Computed values

compound  symmetry  case  functional  remark  result
GaIn$_2$P$_3$  P3m1  silicon atom occupying a phosphorus lattice site (site 5 of 6), 16.7% Si  r2SCAN  doubtful  total magnetization of the cell 0.113 Bohr magnetons; largest single-site spin moment (m$_{max}$) 0.037 Bohr magnetons
Ni$_2$Pd$_3$Si$_3$V  Amm2  -  SevenNet-l3i5 (machine-learned potential)  -  E$_{form}$ -0.5 eV per atom
Mg$_2$O$_4$Sn(010) surface  Pbam  4.9 Å film  PBEsol  -  ionization energy 6.2 eV
GeSiTi(001) surface  C2/c  4.4 Å film  PBEsol  doubtful: it includes the strain energy of another functional's geometry  surface energy per unit area 1.8 J/m2